DFT results

| Compound | Space group | System | Functional | Remark | Density of states at the Fermi level [states/(eV atom)] |
|---|---|---|---|---|---|
| Ni1 Si1 | Pnma | randomly distributed Mg_Si substitutional defects, 6.2 per 100 lattice sites, or 12% of the Si sites | LDA on PBEsol geometries | a cell changed shape, which a film might not allow | 0.24 |
| Cu | Fm-3m | randomly distributed Re_Cu substitutional defects, 2.9 per 100 lattice sites | r²SCAN on PBEsol geometries | - | 0.33 |
| Al1 Ni1 | Pm-3m | isolated [110] nanowire with a diameter of 1.94 nm, made, 102 atoms per repeat, as Al51Ni51 | r²SCAN | - | 0.475 |
| Al | Fm-3m | randomly distributed Ru_Al substitutional defects, 12.0 per 100 lattice sites | LDA on PBEsol geometries | - | 0.37 |
| Al3 Hf1 | I4/mmm | isolated [110] nanowire with a diameter of 0.48 nm, made, D022 structure, 6 atoms per repeat, as Al4Hf2 | PBEsol on rescaled r²SCAN geometries | partly reconstructed from the ideal cut | 0.490 |